When LuKO₂ (space group No. 194) (under 10 GPa pressure) is calculated with GGA-PBEsol, the calculated minimum direct band gap is 3.975 eV.
We ran HSE on zinc(II) oxide (ZnO) (space group No. 156) (uniaxially strained by -1.2% along [112̄0]) and found that its calculated band-gap energy is 2.40 eV. In the lab, unstrained ZnO (hexagonal) shows a band gap of 3.2 eV (300 K, direct).
When C₂H₆Hg (space group No. 14) (under 1 GPa pressure) is calculated with r2SCAN+rVV10 (remark: doubtful), the directionally averaged hole effective mass (harmonic mean) is 2.582 m₀.
We ran GGA-PBEsol on ordered CuGa₀.₂Al₀.₈ (space group No. 123) and found that its lowest optical phonon frequency at Γ (imaginary shown as negative) is 76.59 cm⁻¹.
When M-carbon (C) (space group C2/m) is calculated with GW (G0W0@PBE), the calculated band-gap energy is 4.87 eV. Experiment gives C (phase not stated) a band gap of 5.48 eV (0 K, indirect).
We ran r²SCAN on Pb₃Ag₇ (space group No. 12) (under 5 GPa pressure) and found that its calculated band-gap energy is 0.00 eV.
We ran GGA-PBEsol on Ag₂LaNaCl₆ (space group No. 146) (under 6 GPa pressure) (remark: doubtful: it relaxed to a cell whose proportions differ from the given one's by over 8%) and found that its conduction-band effective mass is 0.48 m₀.
We ran LDA on titanium(IV) selenide (TiSe₂) (space group No. 166) (+0.8% equibiaxial strain in (0001)) (remark: doubtful: the average over energy may be far from the value at the Fermi level itself, and can even change the other way) and found that its density of electronic states g(E) within roughly 0.2 eV on either side of the Fermi level is 0.307 states/eV per atom.
We ran PBEsol+SOC on Al₄Co₃Pt (space group No. 229) and found that its density of electronic states g(E) within roughly 0.2 eV on either side of the Fermi level is 0.474 states/eV per atom, its largest local magnetic moment (spin contribution) is 0.462 μ_B and its max. abs. orbital moment on a single atom is 0.017 μ_B.
When NiPdPtCo (space group No. 10) is calculated with EAM (force field), the bulk modulus B is 209 GPa.
When Sn₂HfS₂Se₄ (space group No. 8) (uniaxially strained by +2.4% along [010]) is calculated with r2SCAN+D3(BJ), the mean atomic volume is 25.4 Å3/atom.
We ran PBEsol+DMFT on Co3Pt (space group I4/mmm) and found that its maximum long-time d-shell magnetic moment in the paramagnetic phase is 0.909 μ_B, its largest unscreened (instantaneous) d-shell local moment is 1.677 μ_B and its quasiparticle mass enhancement factor m*/m_b is 2.375.
When AlZnSbSe (space group No. 160) is calculated with WC, the E_f is -0.33 eV per atom.
When Cd₃Pb₃S₂Te₄ (space group No. 99) is calculated with r²SCAN, the mean atomic volume is 29.4 Å3/atom.
We ran PBEsol0 on NaAlW2O8 (space group P-3m1) (on the lattice of InAlW2O8) and found that its calculated band-gap energy is 6.75 eV.
We ran SevenNet-l3i5 (machine-learned potential) on SnCu₁₄Mn (space group No. 123) and found that its E_f is 0.05 eV per atom.
When Au₂Pd₁₀SeS (space group No. 139) (uniaxially strained by +2% along [001]) is calculated with PET-OMat-S (machine-learned potential), the E_strained − E_unstrained is 1.908 meV atom⁻¹ and the longitudinal stress in uniaxial tension (+) or compression (−) is 1.893 GPa.
We ran GGA-PBEsol on CuMgRbTe₂ (space group No. 119) (uniaxially strained by +1% along [110]) and found that its conduction-band effective mass is 0.16 m₀.
When C₁₀H₆Te₂ (space group No. 2) is calculated with rVV10, the calculated minimum direct band gap is 1.924 eV.
We ran BEEF-vdW on Ga₄Rh₄La₃ (space group No. 71) and found that its mean atomic volume is 21.5 Å3/atom.
We ran HSE06+D3(BJ) on C₉H₅N (space group No. 2) (+3% equibiaxial strain in (010)) (remark: doubtful: the cell may not be fully relaxed) and found that its calculated minimum direct band gap is 3.870 eV and its directionally averaged hole effective mass (harmonic mean) is 3.306 m₀.
We ran rev-vdW-DF2 on diarsenic trisulfide (As₂S₃) (space group No. 2) and found that its calculated band-gap energy is 1.55 eV. In experiments on As2S3 (monoclinic, P21/c), the band gap is 2.5 eV.
We ran GGA-PBEsol on ordered In₀.₅Ga₀.₅P (space group No. 156) and found that its calculated band-gap energy is 0.61 eV. Experimentally, In0.5Ga0.5P (phase not stated) has a band gap of 1.8 eV.
We ran r²SCAN on CaGa4O7 (space group C2/c) (+3% shear strain between [100] and [010]) and found that its average nearest-neighbor distance is 1.872 Å, its smallest first-neighbour distance of oxygen is 1.807 Å and its maximum first-shell O–neighbour separation r_max is 1.891 Å.
When Al₂Ba₃O₆ (space group No. 139) is calculated with MACE-MPA-0 (machine-learned potential), the lowest optical phonon frequency at Γ (imaginary shown as negative) is 69.69 cm⁻¹.
When ordered Cd₀.₂₅Hg₀.₇₅S (space group No. 215) (-3% equibiaxial strain in (110)) is calculated with MACE-MPA-0+D3(BJ) (machine-learned potential), the mean atomic volume is 25.2 Å3/atom.
When Ni₃Nb (space group No. 59) is calculated with optB88-vdW, the density of electronic states g(E) within roughly 0.2 eV on either side of the Fermi level is 0.662 states/eV per atom.
When IrMgCsCl₆ (space group No. 149) is calculated with SCAN+rVV10, the calculated minimum direct band gap is 2.764 eV.
When Na₃AsSe₃ (space group No. 161) is calculated with SevenNet-l3i5 (machine-learned potential), the mean atomic volume is 26.5 Å3/atom.
We ran LDA on InBiS₃ (space group No. 160) (cell parameters taken from BiInSe₃) and found that its directionally averaged hole effective mass (harmonic mean) is 0.847 m₀.
We ran SevenNet-l3i5 (machine-learned potential) on Ag₂Pt₅Zr (space group No. 139) (cell parameters taken from ZrPt₅Cu₂) and found that its elastic stiffness constant C44 is 125.2 GPa, its Poisson's ratio (Hill) is 0.366, its speed of sound (longitudinal, polycrystalline) is 4.787 km/s, its v_t (polycrystal) is 2.202 km/s and its Θ_D (elastic) is 298.7 K.
When BiInK₂Cl₆ (space group No. 146) is calculated with GGA-PBEsol, the conduction-band effective mass is 0.76 m₀.